First-principles data

| formula | space group | case | theory | remark | result |
|---|---|---|---|---|---|
| AlCs2H6K | No. 225 | - | TASK | - | calculated band gap Eg 5.44 eV |
| Cl2CuK | No. 122 | under biaxial strain of -1.5% in the (001) plane | DFT-r2SCAN | - | lattice parameter a 7.009 Å; cell length c 7.776 Å; ρ 3.017 g cm⁻³; mean nearest-neighbor separation 2.509 Å; shortest Cl–neighbor distance in the first coordination shell 2.320 Å; distance from Cl to its farthest first-shell neighbor 2.320 Å |
| Mg4SSe2Te | No. 160 | - | DFT (LDA) | - | average volume per atom 26.4 Å3/atom |
| Cl5KNa4 | No. 166 | - | DFT-r2SCAN | - | average volume per atom 23.7 Å3/atom |
| Zn2AsI | I-42d | - | DFT-PBEsol | doubtful | static dielectric constant 12.9 |
| CdScZr4 | No. 65 | - | DFT-r2SCAN | doubtful: it relaxed to a cell whose proportions differ from the given one's by over 8% | average volume per atom 22.9 Å3/atom |
| AlNbO4 | No. 13 | - | DFT (LDA) | doubtful | hole effective mass (harmonic mean over directions) 1.959 mₑ |
| AuIr2 | No. 139 | - | DFT-r2SCAN | - | ρλ figure of merit for basal-plane transport 7.274 10⁻¹⁶ Ω m²; ρ0λ along c 8.271 10⁻¹⁶ Ω m² |